Computed values

compound; space group; case; theory; result; experiment
Pt2Te; P63/mmc, no. 194; -; r²SCAN; energy of formation -0.19 eV per atom; -
In2Te; P-3m1, no. 164; -; the RPA on the volume (on r²SCAN's orbitals); volume by the RPA 30.67 Å³ per atom; -
BaRh2Ge4S6; Pbca, no. 61; -; HSE06; calculated band gap 2.09 eV; -
Cd2OTe; I-42d; -; r²SCAN+rVV10; relative energy of the α-NaFeO2-type form 211 meV per atom; -
Fe5Ni7; C2/m, no. 12; -; PBEsol+DMFT at 600 K with a fixed double counting, paramagnetic; "paramagnet's gap by DMFT 0.0 eV; largest instantaneous local moment along one axis by DMFT 2.60 μB; paramagnet's largest lasting local moment along one axis by DMFT 2.27 μB"; -
Sr5Ca3Si4; Pm; -; HSE06; calculated least direct gap 0.82 eV; -
Fe6AlGe; P4/mmm; -; r²SCAN; calculated band gap 0.00 eV; -
V4O7; P-1, no. 2; -; r²SCAN; "density 4.76 g/cm³; energy above competing phases -4 meV/atom; cohesive energy 6.18 eV/atom; states at Fermi level 0.33 per eV per atom"; cohesive energy 6.0567 eV per atom (triclinic, 0 K)
BaSe3; P-421m; -; r²SCAN; bulk modulus 33 GPa; -
Co4SnS8(1 0 0) surface; F-43m, no. 216; nonmagnetic calculation; r²SCAN; surface energy 0.36 J/m²; -
V3Co20B6; Fm-3m, no. 225; -; PBEsol+DMFT at 600 K with a fixed double counting; magnetic ions' share of the states at the poorer edge of the gap by DMFT, taken as 0 if there is no gap or a wide band sets it 0.00 %; -
AuGaSe2; Cc, no. 9; -; r²SCAN+rVV10; calculated band gap 1.36 eV; -